First-principles data

Within B2GP-PLYP-D3(BJ)//ωB97X-D3(BJ), gaseous Mn(CF3)(CO)4 (name: tetracarbonyl(trifluoromethyl)manganese) (remark: not checked against measurements; a ground state's spin is unsure) is found to have an adiabatic ionization potential of 9.47 eV.
Within ωB97M-V//ωB97X-D3(BJ), gaseous PdCl(cod) (name: chloro(1,5-cyclooctadiene)palladium) (remark: not checked against measurements) is found to have an adiabatic ionization potential of 7.16 eV.
Within ωB97M-V//ωB97X-D3(BJ), gaseous Fe(acac)3 (name: tris(acetylacetonato)iron) (remark: not checked against measurements; a ground state's spin is unsure) is found to have an adiabatic ionization potential of 7.71 eV.
Within ωB97M-V//ωB97X-D3(BJ), gaseous CoF(tmeda) (name: fluoro(tetramethylethylenediamine)cobalt) (remark: not checked against measurements) is found to have an adiabatic ionization potential of 5.29 eV.
gaseous AlMe2(NC4H8) (name: dimethyl(pyrrolidino)aluminium) was studied in CCSD(T)//ωB97X-D3(BJ) (remark: not checked against measurements), where its adiabatic ionization potential equals 7.56 eV.
Within ωB97M-V//ωB97X-D3(BJ), gaseous SbCl2(OiPr) (name: dichloro(isopropoxo)antimony) (remark: not checked against measurements; the ion is at best metastable) is found to have an adiabatic ionization potential of 9.52 eV.